Computed values

clean (110) surface of tantalum, O atom (bonded to 3 Ta of the surface; one of 3 alike) of reacted RuO4 (split into ORu (on Ta) and 3 × O (on Ta)), coverage 0.81 per nm²
functional: r2SCAN+rVV10
remark: other products may be lower
shortest bond length O-Ta (to the surface): 2.01 Å
longest bond length O-Ta (to the surface): 2.13 Å
height above the adsorbate-free surface's top heavy atom: 1.2 Å

amorphous Ta2O5 with a surface OH density of 4.7 nm⁻², surface O atom (bonded to 2 Ta, and to Al of the adsorbate; 1.9 Å below the adsorbate-free surface's top heavy atom) beside the adsorbed product of the step O-H* + AlCl3 → O-AlCl2* + HCl, coverage 0.79 per nm²
functional: r2SCAN+rVV10
remark: one small patch, and a learned potential made the glass; the surface is metastable, as it has a lower form; the product may have lower forms
shortest bond length O-Ta: 2.01 Å
longest bond length O-Ta: 2.02 Å
bond length O-Al (to the adsorbate): 1.90 Å